Calculated properties

We ran HSE06 ΔSCF on r2SCAN+rVV10 geometries on an Al atom (bonded to 3 I, and to 3 O of the surface) of intact adsorbed AlI3 on hydroxylated α-Al2O3(0001), with 15.3 bridging OH per nm² (coverage 0.73 per nm²) (remark: not checked against measurements) and found that its ΔBE(Al 2p3/2) vs. gas-phase AlI₃ (reference Al bonded to 3 I) is -2.93 eV. We ran HSE06 ΔSCF on r2SCAN+rVV10 geometries on a surface Al atom (bonded to 3 N, and to Cl of the adsorbate; 0.1 Å above the adsorbate-free surface's top heavy atom; one of 5 alike) beside reacted TaCl5 (split into Cl4Ta (on Al and N) and Cl (on Al)) on AlN(10-10) (clean surface) (coverage 1.08 per nm²) (remark: its lab check passed, but had no case like this; other products may be lower) and found that its Al 2p3/2 core-level shift with respect to the substrate line is 1.13 eV.